N2 O6 Zn1 (Pa-3, No. 205) was studied in HSE06@PBE, where its computed E_gap equals 5.53 eV.
Mo3Cd (Pm-3n) was studied in MS-B86bl, where its computed E_gap equals 0.00 eV.
Within LAK, Bi1 Na2 S2 Sc1 Se2 (P2/m, No. 10) (+1% biaxial strain parallel to (001)) is found to have a computed E_gap of 2.09 eV.
Within TPSS, the barium silver tin phosphide Ba2Ag4Sn3P (P-4m2, No. 115) (applied [110]–[001] shear of +4.5%) is found to have a computed E_gap of 0.00 eV.
Within TPSS, Pt1 S3 Sn1 Te1 (P3m1, No. 156) (-1.6% strain applied along the [11-20] axis) is found to have a computed E_gap of 0.00 eV.
Within DFT (r2SCAN), the vanadium zinc aluminum carbide V4ZnAlC2 (P-6m2, No. 187) (+2% strain applied along the [1-100] axis) is found to have a computed E_gap of 0.00 eV.
Within HSEsol, Cl2 O1 Se1 (P2_1/m, No. 11) (at 1 GPa) is found to have a computed E_gap of 3.72 eV.
Within DFT (LDA), Ba4Ga6O12S (I-43m) is found to have a computed E_gap of 2.11 eV.